Q: What does DFT (r2SCAN) give for Ge at the Σ9 (221)[1-10] symmetric tilt grain boundary in bcc Mo (one solute atom per 0.89 nm²) (remark: only its sign was checked against measurements)?
A: The solute-induced change in the work of separation per solute atom in the Rice-Wang model, lowest-energy site on either fracture surface (negative = embrittling) is -0.84 eV and the solute-induced change in work of separation, with the solute at its most stable site on either fracture surface is -0.15 J m-2.

Q: What does DFT-PBEsol give for Sb substituting for Si at the coincidence interface of C54 TiSi2(001) with bcc Ta(110) (one solute atom per 1.18 nm², matched at 6:15 surface cells, rotated by 10.7°, Ta strained by 1.6% and 0.2%, with a the shortest axis and c the longest) (remark: the same calculation in r2SCAN missed its lab check; an idealized interface, with no sites tried inside the Ta; the conductor would break within itself first)?
A: The ΔW_sep per solute atom (Rice-Wang), solute on the TiSi2 fracture surface, negative for embrittlement is -0.91 eV.

Q: What does DFT-PBEsol give for B at the coincidence-site-lattice interface Ru(0001)/β-Si3N4(0001) (1 solute per 1.58 nm², 25:3 surface unit cell match, twist angle 30°, Si3N4 strain 2.6% and 2.6%) (remark: the same calculation in r2SCAN missed its lab check; an idealized interface, with no sites tried inside the Si3N4; a lower, rearranged form isn't counted; the fracture surfaces are metastable; includes a transfer of charge that parted faces wouldn't have)?
A: The ΔW_sep per solute atom (Rice-Wang), solute on the Si3N4 fracture surface, negative for embrittlement is 0.74 eV.

Q: What does RPBE give for Be at the Cu Σ3 (111)[1-10] symmetric tilt GB (fcc) (A = 0.66 nm² per solute) (remark: only its sign in r2SCAN was checked against measurements)?
A: The solute-induced change in the work of separation per solute atom in the Rice-Wang model, lowest-energy site on either fracture surface (negative = embrittling) is 0.01 eV.

Q: What does DFT-PBEsol give for Mo substituting for Al at the Σ3 (112)[1-10] symmetric tilt grain boundary in IrAl with the CsCl structure (A = 0.88 nm² per solute) (remark: not checked against measurements)?
A: The change in Griffith work of interfacial separation per solute atom (Rice-Wang, negative if embrittling), solute kept at the site where cleavage finds it is 0.31 eV.

Task: estimate the RPBE result for interstitial fluorine at the Σ = 5 (210)[001] symmetrical tilt grain boundary in Al3Sc (L12 structure) (A = 1.12 nm² per solute) (remark: not checked against measurements; on the faces it's nearly two separate defects).
Answer: solute-induced change in the work of separation per solute atom in the Rice-Wang model, lowest-energy site on either fracture surface (negative = embrittling) -1.77 eV

Task: estimate the DFT-PBEsol result for Si-site Sb at the commensurate tetragonal MoSi2(110)/TiN(111) heterointerface, N-terminated on the TiN side (1 solute per 0.71 nm², 4:9 surface unit cell match, twist angle 0.1°, TiN strain 0.9% and 0.6%) (remark: the same calculation in r2SCAN missed its lab check; an idealized interface, with no sites tried inside the TiN; the fracture surfaces are metastable).
Answer: ΔW_sep per solute atom (Rice-Wang), solute on the MoSi2 fracture surface, negative for embrittlement -1.36 eV

Q: What does DFT-PBEsol give for F at the coincidence interface of Cu(111) with Ta-terminated trigonal Ta2N(0001) (one solute atom per 0.72 nm², matched at 13:9 surface cells, rotated by 13.9°, Ta2N strained by -1.2% and -1.2%) (remark: the same calculation in r2SCAN missed its lab check; an idealized interface, with no sites tried inside the Ta2N; the conductor would break within itself first)?
A: The ΔW_sep per solute atom (Rice-Wang), solute on the Ta2N fracture surface, negative for embrittlement is -2.97 eV.

Q: What does DFT-PBEsol give for Al-segregated Ru(0001)/TiN(001) coincidence interface (1 solute per 1.01 nm², 16:11 surface unit cell match, twist angle 4.3°, TiN strain 3.1% and -0.2%) (remark: the same calculation in r2SCAN missed its lab check; an idealized interface, with no sites tried inside the TiN)?
A: The Rice-Wang ΔW_sep per solute, solute retained on the cleaved Ru surface (< 0 embrittling) is -0.49 eV.

Task: estimate the RPBE result for Cr at the coincidence interface of Mo(110) with Si-terminated 3C-SiC(111) (one solute atom per 0.84 nm², matched at 6:5 surface cells, rotated by 19.5°, SiC strained by 2.3% and 0.2%) (remark: the same calculation in r2SCAN missed its lab check; an idealized interface, with no sites tried inside the SiC).
Answer: Rice-Wang ΔW_sep per solute, solute retained on the cleaved Mo surface (< 0 embrittling) -0.09 eV

Task: estimate the DFT (r2SCAN) result for B at the coincidence interface of Ru(0001) with N-terminated wurtzite AlN(000-1) (one solute atom per 0.76 nm², matched at 4:3 surface cells, rotated by 30°, AlN strained by 0.5% and 0.5%) (remark: this method missed its lab check; an idealized interface, with no sites tried inside the AlN).
Answer: Rice-Wang ΔW_sep per solute, solute retained on the cleaved Ru surface (< 0 embrittling) -0.35 eV and ΔW_sep (solute on the Ru fracture surface) -0.07 J m-2

Q: What does DFT-PBEsol give for Al at the coincidence interface of Ir(111) with N-terminated WC-type TaN(0001) (one solute atom per 1.02 nm², matched at 16:13 surface cells, rotated by 13.9°, TaN strained by 2.7% and 2.7%) (remark: the same calculation in r2SCAN missed its lab check; an idealized interface, with no sites tried inside the TaN; the fracture surfaces are metastable)?
A: The ΔW_sep per solute atom (Rice-Wang), solute on the TaN fracture surface, negative for embrittlement is 0.60 eV.

Q: What does RPBE give for W substituting for Al at the coincidence interface of NiAl(110) with bcc Ta(110) (one solute atom per 0.70 nm², matched at 2:3 surface cells, rotated by 0°, Ta strained by 0.1% and 0.1%) (remark: the same calculation in r2SCAN missed its lab check; an idealized interface, with no sites tried inside the Ta; the conductor would break within itself first)?
A: The ΔW_sep per solute atom (Rice-Wang), solute on the NiAl fracture surface, negative for embrittlement is 0.16 eV.

Q: What does DFT (r2SCAN) give for Al-on-Ni substitution at the coincidence heterointerface of Pnma NiSi(010) and WC-prototype TaN(0001) with Ta termination (1 solute per 1.42 nm², 5:19 surface unit cell match, twist angle 7.4°, TaN strain 3.5% and -3%) (remark: this method missed its lab check; an idealized interface, with no sites tried inside the TaN; the host has moments that may be an artifact; the conductor would break within itself first)?
A: The ΔW_sep per solute atom (Rice-Wang), solute on the TaN fracture surface, negative for embrittlement is 0.29 eV and the change in work of separation per unit area, solute on the TaN fracture surface is 0.03 J m-2.

Task: estimate the DFT-PBEsol result for Ta at the coincidence interface of Rh(111) with β-Si3N4(0001) (one solute atom per 1.56 nm², matched at 25:3 surface cells, rotated by 30°, Si3N4 strained by 2% and 2%) (remark: the same calculation in r2SCAN missed its lab check; an idealized interface, with no sites tried inside the Si3N4; the fracture surfaces are metastable; includes a transfer of charge that parted faces wouldn't have).
Answer: ΔW_sep per solute atom (Rice-Wang), solute on the Si3N4 fracture surface, negative for embrittlement 2.82 eV

Q: What does r²SCAN+rVV10 give for Sb substituting for Si at the coincidence interface of Si-terminated CoSi2(111) with two sheets of graphene (one solute atom per 1.10 nm², matched at 3:7 surface cells, rotated by 10.9°, graphene strained by 0.1% and 0.1%) (remark: the same calculation in r2SCAN missed its lab check; an idealized interface, with no sites tried inside the graphene)?
A: The Rice-Wang strengthening energy per solute atom (negative if embrittling) with the solute on the graphene fracture surface is 4.59 eV and the ΔW_sep per unit area, solute residing on the graphene fracture face is 0.67 J m-2.